Calculated properties

- a-InGaZnO (In:Ga:Zn = 2:3:1), In atom (bonded to 4 O; to 5 O without the defect; 3.90 Å from the defect) at an O vacancy (charge 0; the missing O was bonded to 1 In, 1 Ga and 2 Zn; nearest metals Ga at 1.3 Å, Zn at 1.8 Å, Zn at 1.9 Å, In at 2.4 Å and In at 3.3 Å): HSE06 on r2SCAN geometries (remark: such values missed their lab check, which had only other elements; a learned potential made the glass) ¹¹⁵In quadrupolar coupling constant C_Q 702 MHz
- niobium boride (NbB2) in P6/mmm, W diffusing by the vacancy mechanism, substitutional on the Nb site, paired with V_Nb: HSE06 on r2SCAN geometries (remark: not checked against measurements; a hybrid on so coarse a k-mesh is unreliable in a metal; activation energies built on it missed their lab check) migration barrier within the (001) plane 5.77 eV
- Zn diffusion along the Rh(111)/N-terminated TiN(111) coincidence interface, coincidence-site match of 16:13 surface cells, θ = 13.9°, TiN strain -0.4%, -0.4%: PBEsol (remark: the same calculation in r2SCAN missed its lab check; an idealized interface) activation energy for diffusion along [-101] (including any defect formation energy) 2.66 eV, activation energy for diffusion along [1-21] (including any defect formation energy) 2.66 eV, change in diffusion activation energy from bulk to boundary (direction of lowest activation energy) -1.16 eV, Q_gb − Q_v + E_seg (minimum over directions, E_seg < 0 for segregation) -1.53 eV
- titanium nitride (TiN) in Fm-3m, Sb_i migration: r²SCAN (remark: not checked against measurements) migration energy for three-dimensional diffusion 2.61 eV, dissolution energy of Sb at the rate-limiting saddle point (reference: bulk antimony) 17.34 eV, relative energy of the true interstitial configuration, referenced to the most stable configuration with the atom on a host site 1.74 eV, direct interstitial hopping barrier (no intermediate substitutional configuration) 1.14 eV
- Ni on the Pt site with a neighbouring Se vacancy in a free-standing 1T-PtSe2 monolayer: r2SCAN+rVV10+SOC (remark: such values missed their lab check) E(0/+) - E_VBM -0.07 eV, donor ionization energy (0/+) 1.46 eV, Fermi-level position of the +1/0 charge-state transition, with the vacuum level as zero -5.82 eV, acceptor ionization energy (−/0) 0.95 eV, E_CBM - E(−/0) 0.44 eV, Fermi-level position of the 0/-1 charge-state transition, with the vacuum level as zero -4.80 eV
- S vacancy near the interface of an amorphous Al2O3 layer on a MoS2 monolayer, z = 1.5 Å into the ML MoS2 from interface 1, site with 3 Mo nearest neighbours: HSE06+D3(BJ) (remark: one site in one model) total spin magnetic moment (q = +1) 1 μB, R_min(Mo-Mo) across the vacancy (charge +1) 3.11 Å, largest Hirshfeld-projected spin on any one atom, an Mo atom, charge state +1 0.14 μB
- a Ge dangling bond (backed by two Ge and one Si) with added OH near the interface of SiO2 on relaxed Si0.25Ge0.75(001), 0.5 Å into the Si0.25Ge0.75 from interface 2: r²SCAN (remark: one site in one model; the site was built around H, so may be tight; a lower structure may be missing; the passivant doesn't stay bonded at the defect; the defect moves or rebonds away from this site; its rebonding leaves an atom further out short of a bond; its depth differs with its charge; not checked against measurements) OH-radical binding energy (bound if >0), q = -1 before and after binding 2.60 eV
- non-crystalline Ga-Zn oxide of metal composition Ga:Zn = 1:2, O atom (bonded to 1 Ga and 3 Zn; 2.86 Å from the defect) at an O vacancy (charge 0; the missing O was bonded to 4 Zn; nearest metals Zn at 1.5 Å, Zn at 1.6 Å, Zn at 1.9 Å, Zn at 2.2 Å and Zn at 3.1 Å): HSE06 on r2SCAN geometries (remark: such values missed their lab check; a learned potential made the glass) ¹⁷O C_Q 5.54 MHz
- Co monomer on bare InP(110): r2SCAN+rVV10 closest P separation at the diffusion saddle point (lowest-barrier hop) 2.31 Å, adatom height at the transition state of the easiest hop, relative to the clean surface's outermost atom -0.43 Å, QTAIM (Bader) charge at the saddle point of the lowest-barrier hop 0.32 e, magnitude of the adatom's Hirshfeld spin moment at the transition state of the lowest-barrier hop 1.64 μB
- elementary step BH2N(C(CH3)(NCH3))(CH3)* → BHN(C(CH3)(NCH3))(CH3)* + H* on the (111) surface of copper: harmonic transition-state theory on optB88-vdW//rev-vdW-DF2 (remark: the same calculation in rev-vdW-DF2 missed its lab check on barriers) log10 of the fraction of gas-phase collisions with the surface that lead to reaction at 300 °C -1.4
- zinc replacing nickel at a Σ9 (221)/[1-10] symmetrical tilt grain boundary in NiAl with the CsCl structure, areal solute density 4.06 atoms/nm²: PBEsol + Landauer transport (remark: the same calculation in r2SCAN missed its lab check on pure metals' clean boundaries; a lower structure may exist; may not be converged) Δγ_GB (specific resistance change from the clean GB) -0.090 fΩ m², ASR (area-specific resistance) 0.968 fΩ m², average probability of electron reflection 50.7 %, Landauer conductance per unit area 0.5236 ×10¹⁵ S/m²
- ordered Hf0.5Zr0.5O2 in Pc, Al_Zr-W_Hf, polar orthorhombic phase, Hf and Zr in alternate (001) planes, charge +1, atom: Al with 6 O at 1.90 to 2.10 Å, part of the defect: HSE06 ΔSCF on r2SCAN geometries (remark: such values missed their lab check, which had only other elements) Al 2p core-level binding energy shift relative to substitutional Al on the Hf site in charge state -1 0.09 eV
- a-SiO2 surface at a coverage of 4.1 OH/nm², band of the symmetric Si-Cl stretch of Cl bonded to Si (mixed with the skeletal bend at Si bonded to C, two Cl and O; one mode per cell) at the reacting site after the step O-H* + Si(nPr)Cl3 → O-Si(nPr)Cl2* + HCl, A_cell = 1.5 nm²: r2SCAN+rVV10 (remark: one small patch, and a learned potential made the glass; the product may have lower forms; less sure, as it couples to atoms that were held) contrib. of named motion to band 56 %
- initially bare Si(111), with adatoms and rest atoms (2×2), then modified (added H: 15.6 per nm²), recoil ejection of SiH3 from the surface, SiH3 with 1 Si-Si bond to the surface given 3.928 eV of translational energy straight out along the normal, its Si starting 0.73 Å under the highest atom, single run in a 1.54 nm² cell at 0 K: r2SCAN molecular dynamics magnetisation integrated within the SiH3 group's atomic spheres at t = 12.38 fs 0.00 μB, magnetisation integrated within the SiH3 group's atomic spheres at t = 22.9 fs 0.00 μB, magnetisation integrated within the SiH3 group's atomic spheres at t = 38.3 fs 0.00 μB, magnetisation integrated within the SiH3 group's atomic spheres at t = 60.3 fs 0.22 μB, magnetisation integrated within the SiH3 group's atomic spheres at t = 93.3 fs 0.28 μB
- beta-Ga2O3, N_O-Zr_Ga, ground-state configuration in each charge state: DD-r2SCAN (remark: the pair may not be bound; the supercell may bias an open shell's anisotropy; not checked against measurements) lowest eigenvalue of the elastic dipole tensor in charge state +1, with the Fermi level at the VBM (positive for lattice expansion) 9.6 eV, second-largest principal value of the elastic dipole tensor P_ij at q = +1 with the Fermi level at the valence band edge (positive sign for expansion) 13.4 eV, largest principal value of the elastic dipole tensor in charge state +1 with the Fermi level at the VBM (positive for lattice expansion) 15.9 eV
- amorphous Si3N4 surface terminated with 4.3 NH2 and 4.3 NH groups per nm², band of the antisymmetric N-H stretch of weakly hydrogen-bonded NH2 bonded to Si (mixed with the symmetric N-H stretch of hydrogen-bonded NH2 bonded to Si; one mode per cell) at the reacting site before the step N-H* + HfCl4 → N-HfCl3* + HCl, A_cell = 1.2 nm²: rev-vdW-DF2 (remark: such values missed their lab check in r2SCAN+rVV10; one small patch, and a learned potential made the glass) harm. freq. 3408 1/cm
- single W atom adsorbed on Al(111) at a biaxial strain of −1.5%: transition-state theory on r2SCAN+rVV10 (remark: not checked against measurements; the adatom is metastable, as it's lower once it enters or rearranges the surface; the prefactor is assumed, and may be tenfold off; only a scale, as the barrier is under 3 kT) per-path rate constant for hopping in the lowest-barrier direction at 250 °C 7.4e+11 s⁻¹, per-path rate constant for hopping in the lowest-barrier direction at 400 °C 1.7e+12 s⁻¹
- h-BN in P63/mmc, B_N, at the measured lattice, charge +1, spin 1/2, about C1 symmetry, nucleus: B with 2 N at 1.41 to 1.44 Å and 1 B at 1.83 Å, 1.83 Å from the atom with the most spin: PBEsol on HSE06 geometries (remark: the state is in doubt) isotropic component of the boron-11 hyperfine interaction 107 MHz, ¹¹B anisotropic hyperfine constant b (A∥ = a + 2b) 14.8 MHz, nuclear quadrupole coupling constant of ¹¹B 3.41 MHz, spin-up minus spin-down electron count in the atom's Voronoi cell 0.178 electrons
- amorphous-phase TiO2, reaction Ti-O + HBr → Ti-Br + H-O of one molecule with one Ti-O bond, one bond chosen as representative, 1.77 Å long, coordination 6 O at the attacked Ti and 2 Ti at the leaving O, angle at that O 155°: PBE0-D3(BJ) on r2SCAN+rVV10 geometries (remark: a learned potential made the glass) calculated Γ-point band gap of the cell before the molecule is introduced 4.97 eV
- the reaction Cu(Me-amd)* → Cu(CH3NC(CH3)NCH2)* + H* on Al-terminated θ-CuAl2(001) precovered with 16.4 H per nm², 1.46 nm² cell, Me-amd: N,N'-dimethylacetamidinate: r2SCAN+rVV10//rev-vdW-DF2 (remark: the same calculation in rev-vdW-DF2 missed its lab check on clean surfaces' barriers; the surface itself rearranges; the layer rearranges into a higher form than its reference, and a lower one may exist; an adsorbed state may be short-lived; it may split as it lands; the barrier may be too high, as the path starts above the reactants' lowest state; the search may have missed a lower arrangement of the layer; may include a further rebuilding of the surface) forward barrier E_a,fwd, referenced to the adsorbed reactant 1.50 eV
- C in Fd-3m, Ag_C, charge -2, spin 1/2, about Cs symmetry, nucleus: Ag with 12 C at 1.90 to 2.59 Å, part of the defect, 1.91 Å from the atom with the most spin: r2SCAN on HSE06 geometries (remark: transition-metal guests' couplings missed their lab check; the orbital term is left out, and may be large) anisotropic ¹⁰⁷Ag hyperfine constant b (A_∥ = a + 2b) -36.0 MHz
- 4H-SiC in P63mc, Sc_Si-Ti_Si, 4H polytype, charge 0, spin 1/2, on the quasi-cubic site of Si and the quasi-cubic site of Si, about C1 symmetry, nucleus: C with 3 Si at 1.86 to 1.88 Å and 1 Sc at 2.17 Å, with the most spin: HSE06 ¹³C hyperfine tensor eigenvalue with the smallest absolute value 6.75 MHz, principal ¹³C hyperfine coupling constant of intermediate magnitude 6.83 MHz, principal ¹³C hyperfine coupling constant of largest magnitude 169 MHz, core spin-polarisation contribution to the ¹³C Fermi contact term -62.3 MHz
- monoclinic HfO2 in P21/c, Lu on Hf's site, charge 0, spin 1/2, about C1 symmetry, nucleus: O with 2 Hf at 2.11 to 2.21 Å and 1 Lu at 2.25 Å, with the most spin: HSE06 (remark: a lower, rearranged state exists) site-projected net spin of p character (PAW sphere) 0.641 electrons
- Si diffusion along the Σ19 (116)[1-10] symmetric tilt grain boundary in bcc W: r²SCAN (remark: this method missed its lab check; may depend on the cell's width) change in diffusion activation energy from bulk to boundary (direction of lowest activation energy) -3.62 eV, Q_gb − Q_v + E_seg (minimum over directions, E_seg < 0 for segregation) -5.88 eV
- gaseous GeMe3(NSi2H6), name: (disilylamino)trimethylgermane: G0W0@ωB97X-D3(BJ)//ωB97X-D3(BJ) E_B of occupied level 7 (numbered from the HOMO, degenerate levels grouped) 13.1 eV, E_B of occupied level 8 (numbered from the HOMO, degenerate levels grouped) 13.2 eV, E_B of occupied level 9 (numbered from the HOMO, degenerate levels grouped) 14.1 eV, E_B of occupied level 10 (numbered from the HOMO, degenerate levels grouped) 14.5 eV, E_B of occupied level 11 (numbered from the HOMO, degenerate levels grouped) 14.9 eV, E_B of occupied level 12 (numbered from the HOMO, degenerate levels grouped) 16.1 eV
- sapphire (Al2O3), F_O-H_i, total spin moment of 0 μB in the +2 charge state and 1 μB in the +1 charge state, with a metastable structure in the +2 charge state: HSE06 (remark: one charge is never the lowest (negative U); the pair isn't bound at some charges; other motions may carry the capture; one vibration describes it poorly; from an extrapolated curve; such barriers missed their lab check, and real ones can be far lower) ΔE_b for h⁺ capture (Marcus), initial charge state +1 0.09 eV
- reaction H2* → 2 H* on Al-terminated Al3Ta(110) precovered with 2.9 I per nm², lateral cell area: 1.4 nm²: rev-vdW-DF2 (remark: this method missed its lab check on clean surfaces' barriers; the saddle is mainly another motion than the bond's breaking; it binds differently on the clean surface) change in apparent activation energy relative to the clean surface, both measured from the gas phase -0.29 eV
- amorphous-phase Ta2O5, reaction Ta-O + CH3OH → Ta-OCH3 + H-O of one molecule with one Ta-O bond, for one representative 2.03 Å Ta–O bond, attacked Ta coordinated by 6 O, leaving O by 3 Ta, at 130° and 135° to the breaking bond: PBE0-D3(BJ) on r2SCAN+rVV10 geometries (remark: a learned potential made the glass) calculated Γ-point band gap of the cell before the molecule is introduced 5.52 eV, calculated Γ-point band gap of the supercell in the pre-reaction complex 5.38 eV
- Si–Si oxidation in Si(OH)3–SiH2F (Si cluster model) by CH3COOOH(aq), stepwise oxidation mechanism, 3 additional explicit waters, etchant concentration 1 mol/L: r2SCAN-D4/SMD//B3LYP-D4 (remark: this method missed its lab check; in ωB97M-V/SMD it lies below a neighboring minimum, so is no barrier from that side) ΔG at 25 °C from the separated reactants to the first transition state (Si–O bond formation with hydrogen transfer) 16.5 kJ mol⁻¹
- aluminum nitride (AlN), Ge_Al-N_i, charge +1, spin 1/2, about Cs symmetry, nucleus: Al with 4 N at 1.86 to 1.88 Å, 1.88 Å from the atom with the most spin: HSE06 (remark: the isotropic part lacks core polarization) a_iso(²⁷Al) -17.1 MHz, ²⁷Al anisotropic hyperfine constant b (A∥ = a + 2b) -0.42 MHz
- WS2 (monolayer), one impact of a neutral 25 eV Ar atom, normally incident, impact parameters 0.49 Å (S, at the top) and 1.42 Å (W, 1.6 Å below the top), 0 K, depth zero at the highest host atom, positive inward, negative outward: r2SCAN molecular dynamics (remark: one trajectory, not a mean) kinetic energy (KE) of the substrate atoms at a simulation time of 51.5 fs 9.47 eV, kinetic energy (KE) of the substrate atoms at a simulation time of 70.4 fs 11.73 eV, kinetic energy (KE) of the substrate atoms at a simulation time of 85.4 fs 8.02 eV, kinetic energy (KE) of the substrate atoms at a simulation time of 99 fs 4.58 eV, kinetic energy (KE) of the substrate atoms at a simulation time of 112.3 fs 4.02 eV, kinetic energy (KE) of the substrate atoms at a simulation time of 152.8 fs 8.21 eV
- amorphous In-Zn oxide (In:Zn = 1:2), Zn atom (with a share of the trapped electrons; neighbours O at 1.99, 2.00 and 2.44 Å; nearest metal Zn at 2.41 Å; 1.46 Å from the defect) at an O vacancy with one H 2.9 Å away (charge -1; as H on metal; the missing O was bonded to 1 In and 3 Zn; the metals nearest to the vacant site are Zn at 1.5 Å, Zn at 1.6 Å, Zn at 1.9 Å, In at 2.7 Å and In at 2.9 Å): HSE06 ΔSCF on r2SCAN geometries (remark: not checked against measurements; a learned potential made the glass; metals trap two of the electrons, and in HSE06 such forms are almost never as stable as charge +1; without the cell's charged background, about 0.2 eV higher per unit of positive charge) Zn 2p XPS binding energy shift vs. the mean over Zn atoms in the defect-free film 0.77 eV